compound & symmetry & method & formation energy [eV per atom] \\
\hline
C1 Ge6 Sn1 & Pm, #6 & PET-MAD-S 1.6 (machine-learned potential) & 0.3 \\